Simulation summary

Formula; Symmetry; Case; Theory; V/N [Å^3/atom]
Cd2HgSe3; P3m1; -; DFT-LDA; 27
tetragonal Fe2YSi2; I4/mmm, no. 139; -; GGA-PBEsol; 15
monoclinic ordered WSe1.25Te0.75; Cm, no. 8; +0.8% isotropic strain within the (100) plane; PBE+D3(BJ); 22
monoclinic Ga2Al2P3As; Pm, no. 6; -; GGA-PBEsol; 21